First-principles data

## Hf₄CrCN₄ [I4mm]
GGA-PBEsol results
formation enthalpy: -1.52 eV atom⁻¹

## PbGe₃O₈ [C2/m], -0.8% uniaxial strain along [010]
PET-OMat-S+D3(BJ) (machine-learned potential) results
strain energy E_s: 0.712 meV per atom
uniaxial stress (tension positive): -2.546 GPa

## Sr₃Zn₂P₄ [C2/m]
PET-MAD-S 1.6 (machine-learned potential) results
formation enthalpy: -1.04 eV atom⁻¹

## In₂B₂PAs₃ [Cm], -0.75% biaxial strain in the (010) plane
HSE03 results
theoretical band gap E_g: 0.28 eV

## Sc₄SnSb₂Se [I4̄2m]
r²SCAN results
remark: doubtful
directionally averaged hole effective mass (harmonic mean): 1.174 m_e

## CsCdCoH₆ [P312], at 3 GPa
DD-r2SCANH results
remark: doubtful: the k-points may have missed a band edge, or a crossing of bands
theoretical band gap E_g: 4.28 eV

## In₄Pb [P3̄m1]
r²SCAN results
mean atomic volume: 27.5 Å3/atom

## TiMoTaC₃ [C2/m]
GGA-PBEsol results
reflectance at 589 nm: 40.70 %
refractive index n (λ = 589 nm): 2.768
extinction coefficient k at 589 nm: 2.115
refractive index n (λ = 193 nm): 1.928
extinction coefficient k at 193 nm: 2.440

## Ga₆NP₅ [P3m1], -0.5% biaxial strain in the (0001) plane
HSE results
theoretical lowest direct band-gap energy E_dir: 0.408 eV

## Mg₂Sc₂Co [I4/mmm], at 4 GPa
PBEsol+SOC results
remark: doubtful: the k-mesh, or the interpolation on it, may be too coarse
magnetization M: 0.11 μB/atom

## FeTi₂Ge₂ [P4/mbm]
GAM results
remark: doubtful: it relaxed to a cell whose proportions differ from the given one's by over 8%
DOS within ~0.2 eV of E_F: 0.540 states/eV per atom
electron spin polarization in an energy window around E_F: -0.80 %
maximum spin magnetic moment on a single atom: 2.615 μ_B

## sulfur [Cmcm], at 6 GPa
HSE06+D3 results
a-axis lattice constant: 8.847 Å
cell length b: 4.747 Å
lattice parameter c: 3.697 Å
ρ_calc: 2.743 g/cm^3
mean nearest-neighbour distance: 1.851 Å
minimum distance from S to its nearest neighbors: 1.851 Å
experiment: S (S8 molecular solid, Fddd) at ambient pressure: density = 2.07 g/cm³ (298 K)

## Ge₄SiC₅ [Cm]
MACE-MPA-0 (machine-learned potential) results
mean atomic volume: 12.1 Å3/atom

## MnFe₃B₄ [Cm]
r²SCAN results
magnetization M: 1.03 μB/atom

## In5Sb3S3 [Pmm2]
PET-OMAD-S (machine-learned potential) results
formation enthalpy: -0.23 eV atom⁻¹

## In₅GaP₄Sb₂ [Cm], +0.8% biaxial strain in the (001) plane
HSE results
theoretical lowest direct band-gap energy E_dir: 0.459 eV